{"compound": "Hf-doped 2H-WS2 monolayer (free-standing) with Hf replacing W and a neighbouring adsorbed H atom", "method": "HSE06", "remark": "the same atoms are lower as another defect; such sites, shapes and spins missed their lab check", "separation between the Hf atom and its closest neighbour, S, for q = +1 [Å]": 2.48, "net Bader charge of Hf in the +1 charge state [e]": 1.97, "separation between the H atom and its closest neighbour, S, for q = +1 [Å]": 1.35, "height of hydrogen above the surface atomic plane of the 2D layer (charge state +1) [Å]": 1.25, "net Bader charge of H in the +1 charge state [e]": 0.10, "net spin polarization N_↑ − N_↓ in the 0 charge state [Bohr magnetons]": 1}
{"compound": "indium zinc oxide (amorphous, 5 In per 1 Zn)", "system": "O atom (bonded to 3 In and 1 Zn; 3.10 Å from the defect) at interstitial H (charge -1; as H on metal; nearest metals Zn at 1.6 Å, In at 1.9 Å, In at 2.9 Å, Zn at 3.1 Å and In at 3.5 Å)", "method": "LAK on r2SCAN geometries", "remark": "such values missed their lab check; a learned potential made the glass; usually not the lowest form at this charge", "nuclear quadrupole coupling constant C_Q of ¹⁷O [MHz]": 1.29}
{"compound": "the reaction SiClI3* → SiI3* + Cl* on Si-terminated MnP-type RhSi(011) (axes b < a < c)", "method": "r2SCAN+rVV10//rev-vdW-DF2", "remark": "the same calculation in rev-vdW-DF2 missed its lab check; the path may rise further; only an estimate, as no saddle converged; a reactant or product has no intact minimum", "ETS − EIS, with the adsorbed reactant as initial state [eV]": 0.16, "apparent activation energy relative to the gas-phase reactant [eV]": -0.81}
{"compound": "IrF4* → IrF3* + F* on Ir(111)", "method": "RPBE//rev-vdW-DF2", "ETS − EIS, with the adsorbed reactant as initial state [eV]": 0.32}
{"compound": "bare Mo(110) surface", "system": "Cl atom (bonded to Ti, and to 3 Mo of the surface; one of 2 alike) of intact adsorbed TiCl4, surface concentration Γ = 0.89 nm⁻²", "method": "r2SCAN ΔSCF on r2SCAN+rVV10 geometries", "remark": "its lab check passed, but had no case like this; partly dissociated, with a bond stretched by over 18%; at best metastable, as a reacted form is lower", "Cl 2p3/2 binding energy (referenced to the Fermi level, calibrated to one measured line) [eV]": 199.58}
{"compound": "isolated neutral Ti–Ag diatomic system", "system": "spin-polarized (unrestricted), lowest state found", "method": "scalar-relativistic r2SCAN", "expectation value of the total spin-squared operator S² at r = 0.25 Å": 0.75, "expectation value of the total spin-squared operator S² at r = 0.3 Å": 0.76, "expectation value of the total spin-squared operator S² at r = 0.35 Å": 0.75, "expectation value of the total spin-squared operator S² at r = 0.4 Å": 0.75, "expectation value of the total spin-squared operator S² at r = 0.45 Å": 0.75, "expectation value of the total spin-squared operator S² at r = 0.5 Å": 0.78}
{"compound": "a shorted capacitor of wurtzite GaN (0001) between Ti-ended TiB2(0001) electrodes", "system": "8 cation planes thick, AlB2-type TiB2 strained to fit the film, abrupt single-domain model", "method": "r2SCAN+rVV10", "remark": "not checked against measurements; the electrode is strained by up to 5.2%", "out-of-plane strain at the film center relative to bulk with the same in-plane lattice parameters [%]": 0.0}
{"compound": "the gas-phase dissociative ionization e⁻ + AlCl(OMe) → AlCl + OCH3⁺ (rearranged) + 2 e⁻", "method": "CCSD(T)//ωB97X-D3(BJ)", "remark": "not checked against measurements", "0 K thermochemical limit for the reaction [eV]": 9.99}
{"compound": "bilayer of MoSSe (S-Mo-Se from the bottom) in AbA BaB stacking", "system": "sites labeled bottom to top, uppercase for anions and lowercase for cations", "method": "optB86b-vdW", "remark": "not checked against measurements", "out-of-plane potential difference (top minus bottom, in vacuum) [mV]": 1396.1, "rigid-layer shear mode frequency [1/cm]": 19.5, "interlayer breathing mode of rigid layers [1/cm]": 33.9}
{"compound": "gaseous MoF2Cl4", "system": "name: tetrachlorodifluoromolybdenum", "method": "B2GP-PLYP-D3(BJ)//ωB97X-D3(BJ)", "remark": "not checked against measurements", "adiabatic ionization energy (AIE) [eV]": 10.32, "electron affinity (vertical) [eV]": 4.34, "AEA [eV]": 4.62, "VDE of the anion [eV]": 4.67}
{"compound": "gaseous Nb(NEt2)3", "system": "name: tris(diethylamido)niobium", "method": "ωB97M-V//ωB97X-D3(BJ)", "remark": "the singlet is spin-contaminated, so the true gap may differ much", "S–T gap E_singlet − E_triplet (without ZPVE) [eV]": 0.22}
{"compound": "RuCp2 adsorbed on aminated monoclinic HfO2(001), with 3.8 bridging NH2 and 3.8 bridging OH per nm²", "system": "intact molecule, surface coverage 0.95 nm^-2", "method": "r2SCAN+rVV10", "remark": "the surface is metastable, as it has a lower form", "shortest nonbonded H···Hf distance between adsorbate H and surface Hf [Å]": 2.82, "largest change in ruthenium-carbon bond length on adsorption [Å]": 0.011}
{"compound": "amorphous InGaZnO_x (In/Ga/Zn molar ratio 4/2/3)", "system": "O atom (bonded to 3 In and 1 Zn; 3.73 Å from the defect) at an O vacancy holding one H (charge -1; as H on metal; the missing O was bonded to 3 In and 1 Zn; nearest metals In at 1.9 Å, In at 2.2 Å, In at 2.2 Å, In at 2.4 Å and Zn at 2.9 Å)", "method": "r²SCAN", "remark": "such values missed their lab check; a learned potential made the glass; it may ionize in a larger cell; metals trap two of the electrons, and in HSE06 such forms are almost never as stable as charge +1", "nuclear quadrupole coupling constant C_Q of ¹⁷O [MHz]": -1.71, "ηQ": 0.52}
{"compound": "wurtzite AlN alloyed with Ca and Hf at 8.33% and 8.33% of the cation sites, respectively", "system": "(0001) film, +3% biaxial strain, one Al40Ca4Hf4N48 SQS, single-domain", "method": "r2SCAN+rVV10", "clamped-ion piezoelectric coefficient e33 [C/m²]": -0.29, "ionic contribution to the piezoelectric coefficient e33 [C/m²]": 2.81, "clamped-ion elastic constant C33 [GPa]": 377}
{"compound": "amorphous InGaZnO4 of low density (4.75 g/cm³)", "system": "In atom (bonded to 5 O; 3.08 Å from the defect) at an O vacancy holding one H (charge -1; as H on metal; the missing O was bonded to 1 Ga and 2 Zn; nearest metals Ga at 1.8 Å, Zn at 2.3 Å, Zn at 2.7 Å, In at 3.1 Å and Ga at 3.8 Å)", "method": "HSE06 on r2SCAN geometries", "remark": "such values missed their lab check, which had only other elements; a learned potential made the glass; metals trap two of the electrons, and in HSE06 such forms are almost never as stable as charge +1", "¹¹⁵In quadrupole coupling C_Q (eQV_zz/h) [MHz]": -122}
{"compound": "Cl at the Σ5 (001) twist grain boundary in fcc Cu", "system": "one solute atom per 0.64 nm²", "method": "r²SCAN", "remark": "only its sign was checked against measurements", "Rice-Wang change in work of separation per solute atom, solute left in its as-cleaved position (negative if embrittling) [eV]": -2.74, "change in the Griffith work of interfacial separation due to the solute (solute left at the site where cleavage finds it) [J/m²]": -0.69}
{"compound": "reaction CO* → C* + O* on Si-terminated CoSi2(111) precovered with 16.1 Si per nm²", "system": "A = 1.12 nm²", "method": "harmonic transition-state theory on rev-vdW-DF2", "remark": "this method missed its lab check on clean surfaces' barriers; the surface itself rearranges", "common logarithm of the rate constant of the back reaction in s⁻¹ per site, at 300 °C and unit coverages": -1.1}
{"compound": "gas-phase addition reaction of MoO2Cl2 with SiH2Cl2 giving MoO(SiH2ClO)Cl3", "method": "ωB97X-D3(BJ)", "activation entropy ΔS‡ at 298 K and 1 bar for the singlet pathway from isolated reactants [J/(mol K)]": -179.8, "zero-point energy correction to the activation enthalpy from separated reactants (singlet pathway) [kJ mol⁻¹]": 3.8}
{"compound": "Cl on O's site in amorphous In-Ga-Zn oxide (In:Ga:Zn = 1:3:6)", "system": "at an O site originally bonded to Ga at 1.85 Å, Zn at 1.96 Å, Zn at 2.05 Å, In at 2.63 Å", "method": "HSE06", "remark": "a learned potential made the glass; not checked against measurements; one site in one model", "V_O filling energy per ½Cl2 (charge 0 vacant, +1 occupied, εF at the CBM, negative if energy is released) [eV]": -1.78, "V_O filling energy per ½Cl2 (charge +2 vacant, +1 occupied, εF at the CBM, negative if energy is released) [eV]": -1.76}
{"compound": "TiCl4 adsorbed on bare Ge(100), with buckled dimers (p(2×2))", "system": "coverage 0.78 per nm², intact", "method": "RPBE-D3//r2SCAN+rVV10", "remark": "the same calculation in r2SCAN+rVV10 missed its lab check", "E_ads (negative for stable adsorption) [eV]": -0.84}
{"compound": "Sr-substituted polar orthorhombic ZrO2 with Sr on 3.12% of cation sites and 1.56% of the O sites vacant to compensate it", "system": "(111) film, +2% biaxial strain, one Zr31SrO63 SQS", "method": "r2SCAN+rVV10", "remark": "not checked against measurements", "unit-cell dimension a [Å]": 5.326, "unit-cell dimension along the b axis [Å]": 5.107, "c-axis lattice constant [Å]": 5.138}
{"compound": "SiH(NMe2)3 adsorbed on TiN(111), with a full layer of NH in the places of the next N", "system": "intact molecule, surface coverage 1.08 nm^-2", "method": "r2SCAN+rVV10", "remark": "an idealized termination", "slab deformation energy [eV]": 0.02, "E(adsorbate in adsorbed geometry) − E(relaxed free adsorbate) [eV]": 0.04, "adsorbate-surface interaction energy relative to the deformed fragments [eV]": -0.72, "nonlocal vdW term of the adsorption energy [eV]": -0.56}
{"compound": "clean Ga-adatom GaN(000-1)-(2×2) surface", "system": "neutral O atom on N's site, surface supercell of 1.05 nm²", "method": "r2SCAN+rVV10", "remark": "includes a rearrangement of the surface; the polar slab has an unscreened field; the reference has a trapped carrier, so it depends on that one's depth", "mean length of the O atom's bonds to the host (in the top atomic layer (a site that bears an adatom)) [Å]": 1.92, "average O–host bond length for O in the third atomic layer [Å]": 1.94}
{"compound": "the reactant complex of the gas-phase reaction CoCp(CO) + Si(OH)(CH3)(OSiH3)2 → CoH(OSi(CH3)(OSiH3)2)Cp(CO)", "system": "triplet; second reactant: a molecular model of a silanol beside a methyl; surface modeled: a low-k organosilicate", "method": "ωB97X-D3(BJ)", "H–O distance (bond broken in the reaction) [Å]": 0.96, "Mayer bond index of the H-O bond that the reaction cleaves": 0.91, "cobalt–hydrogen distance for the bond that the reaction forms [Å]": 2.89, "Mayer bond index of the Co-H bond that the reaction creates": 0.00, "cobalt–oxygen distance for the bond that the reaction forms [Å]": 2.35, "Mayer bond index of the Co-O bond that the reaction creates": 0.17}